Simulation summary

BaCrSeO₆ (C2) was studied in r2SCAN and HSE06, where its largest shear thickness coupling k2 equals 8.8 %, its largest clamped film e31f equals 0.82 C/m² and its largest harvesting figure equals 5.2 GPa. Within r2SCAN+rVV10, zinc blende InSb (F4̄3m) is found to have an energy of formation of -0.20 eV per atom. Experiment gives it a formation enthalpy of -30.5 kJ/mol (298.15 K). Within r²SCAN, Sr₆YSc(BO₃)₆ (R3̄) (evaluated at temperature T = 600 K) is found to have a lattice thermal conductivity (a) of 1.1 W/(m K), a lattice thermal conductivity (b) of 1.1 W/(m K) and a lattice thermal conductivity (c) of 1.2 W/(m K). Within r2SCAN+rVV10, C16H10CdN6S2 (P-1) is found to have a rms displacement at 298 K (N, a) of 0.142 Å, a rms displacement at 298 K (N, b) of 0.180 Å, a rms displacement at 298 K (N, c) of 0.147 Å, a rms displacement at 298 K (H, a) of 0.201 Å, a rms displacement at 298 K (H, b) of 0.243 Å and a rms displacement at 298 K (H, c) of 0.168 Å. CsBiO₂ (C2/c) (evaluated at temperature T = 300 K) was studied in r²SCAN, where its cubic forces at classical thermal displacements percent of harmonic equals 21, its four phonon percent of heat carrying phonons scattering equals 16 and its tunnelling percent of conductivity equals 10. Within r2SCAN+SOC, hole carriers in thenardite (Na₂SO₄) (remark: The holes are so heavy that they may hop rather than move in bands, which the calculation assumes) is found to have a Seebeck coefficient at 600 K (doping 1e+18 per cm³) of 820 μV/K, a Seebeck coefficient at 600 K (doping 1e+19 per cm³) of 621 μV/K, a Seebeck coefficient at 600 K (doping 1e+20 per cm³) of 423 μV/K and a Seebeck coefficient at 600 K (doping 1e+21 per cm³) of 222 μV/K. Hole carriers in Ca₂TiO₄ (Pnma) was studied in r2SCAN+SOC, where its Seebeck coefficient at 600 K (doping 1e+18 per cm³) equals 751 μV/K, its Seebeck coefficient at 600 K (doping 1e+19 per cm³) equals 553 μV/K, its Seebeck coefficient at 600 K (doping 1e+20 per cm³) equals 354 μV/K and its Seebeck coefficient at 600 K (doping 1e+21 per cm³) equals 160 μV/K. Within r²SCAN, Sr₂TcO₄ (I4/mmm) (evaluated at temperature T = 300 K) is found to have a lattice thermal conductivity within one 100 nm grain (a) of 4.5 W/(m K), a lattice thermal conductivity within one 100 nm grain (b) of 4.5 W/(m K) and a lattice thermal conductivity within one 100 nm grain (c) of 3.6 W/(m K). RbAsO₂ (Pbcm) was studied in r²SCAN, where its electron Frohlich coupling equals 6.78, its hole Frohlich coupling equals 7.29 and its mean longitudinal polar phonon equals 43 meV. Within r²SCAN, monoclinic Lu₂O₃ (evaluated at temperature T = 300 K) is found to have a lattice thermal conductivity within one 100 nm grain (a) of 2.9 W/(m K), a lattice thermal conductivity within one 100 nm grain (b) of 4.5 W/(m K) and a lattice thermal conductivity within one 100 nm grain (c) of 3.0 W/(m K). Within r2SCAN+U+rVV10, beta-Ni(OH)₂ (remark: has imaginary modes) is found to have a most imaginary phonon frequency of -77 cm-1, a highest phonon frequency of 3801 cm-1 and a highest longitudinal phonon frequency at gamma of 3801 cm-1. Within r²SCAN, ScAlTeO6 (P-31c) is found to have a mean on site force constant (Sc) of 199 N/m, a mean on site force constant (Al) of 325 N/m, a mean on site force constant (Te) of 804 N/m and a mean on site force constant (O) of 258 N/m. Cs₂Zn₃O₄ (Ibam) (evaluated at temperature T = 300 K) was studied in r²SCAN, where its median speed (heat carriers along the best direction) equals 1.6 km/s and its median lifetime (heat carriers along the best direction) equals 2.8 ps. Within r2SCAN+SOC, Tl₂HgSnTe₄ (I4̄2m) (remark: The undoped crystal's own electrons and holes change the coefficient by 10 μV/K or more up to 10¹⁸ per cm³ at 300 K, up to 10¹⁹ at 600 K and up to 10²⁰ at 900 K, and the second set's often at heavier doping and lower temperature too. Those values, of which some even have their sign reversed, hang on the gap, and on giving electrons and holes the same relaxation time. r2SCAN usually makes a gap too narrow. HSE06 gives these bands a gap of 0.38 eV) is found to have a undoped Seebeck coefficient with scattering by density of states (300 K) of -250 μV/K, a undoped Seebeck coefficient with scattering by density of states (600 K) of -159 μV/K and a undoped Seebeck coefficient with scattering by density of states (900 K) of -123 μV/K. Within r²SCAN, weberite-type Na₂Te₂O₇ is found to have a percent change of axes for 1 percent of volume (a) of 0.25, a percent change of axes for 1 percent of volume (b) of 0.28 and a percent change of axes for 1 percent of volume (c) of 0.47. Electron transport in LiNO₃ (R3̄c) was studied in HSE06+SOC, where its highest power factor over relaxation time (300 K) equals 12 ×10¹⁰ W/(m K² s), its highest power factor over relaxation time (600 K) equals 26 ×10¹⁰ W/(m K² s) and its highest power factor over relaxation time (900 K) equals 34 ×10¹⁰ W/(m K² s).